First-principles data

- gaseous Te(NH2)(OtBu)⁻, doublet, anion of: amido(tert-butoxo)tellurium: ωB97X-D3(BJ) Te-N distance 2.158 Å, Te-O distance 2.226 Å, N-Te-O angle 158 degrees